First-principles data

SiH4 adsorption on chlorinated monoclinic HfO2(-111) bearing 2.3 μ1-Cl and 6.9 μ2-Cl per nm² (molecularly adsorbed at 0.76 per nm²) was studied in RPA@PBEsol//r2SCAN+rVV10 (remark: not checked against measurements), where its E_ads (negative for stable adsorption) equals -0.15 eV.
Within ωB97M-V//ωB97X-D3(BJ), the gas-phase dissociation HfF2⁻ → HfF + F⁻ (remark: not checked against measurements) is found to have a dissociation energy D_0 of 4.17 eV.
Within RPBE//r2SCAN+rVV10, the etch step (*Ge)2(*GeBr)GeBr → the surface without it + GeBr2(g) (GeBr2 leaving, with its neighbour's Br) on Ge(100)(2×1)-Br, one Br atop each dimer atom (cell area 1.28 nm²) (remark: not checked against measurements; for the first to leave a perfect terrace) is found to have a reaction energy excluding product desorption of 1.96 eV.
Bi on Se's site in free-standing monolayer 1T-PtSe2 was studied in HSE06 (remark: a hybrid suits the metal reservoir poorly; not checked against measurements), where its ΔH_f for q = 0 with solid Bi and solid Se as reservoirs equals 1.28 eV.